α-OSn (space group P4/nmm, tetragonal) by r2SCAN meta-GGA (remark: doubtful: it includes the strain energy of another functional's geometry) → ΔE (vs. Cmce phase) -150.0 meV atom⁻¹
fluorite-type CoSi₂ (space group Fm3̄m, cubic) by r2SCAN meta-GGA (remark: doubtful: it includes the strain energy of another functional's geometry) → ΔE (vs. Cmce phase) -62.55 meV atom⁻¹
BiSn (space group R3̄m, rhombohedral) by DFT (PBEsol) (remark: doubtful: it includes the strain energy of another functional's geometry) → ΔE (vs. Cmce phase) 74.93 meV atom⁻¹
body-centered cubic Ga (space group Im3̄m, cubic) by DFT (PBEsol) (remark: doubtful) → ΔE (vs. Cmce phase) 20.77 meV atom⁻¹
OPb (space group Fm3̄m, cubic) by DFT-LDA (remark: doubtful: it includes the strain energy of another functional's geometry) → ΔE (vs. Cmce phase) 142.9 meV atom⁻¹